Simulation summary

Crystal & Symmetry & Functional & Result \\
\hline
orthorhombic HfTaNb3 & Cmcm & DFT (r2SCAN) & interband ε2 (3 eV) 16; interband ε2 (5 eV) 17 \\
orthorhombic CoAl5 & Pmma & DFT (r2SCAN) & interband ε2 (0.5 eV) 53; interband ε2 (0.75 eV) 56; interband ε2 (1 eV) 59; interband ε2 (1.25 eV) 40; interband ε2 (1.5 eV) 36; interband ε2 (2 eV) 31 \\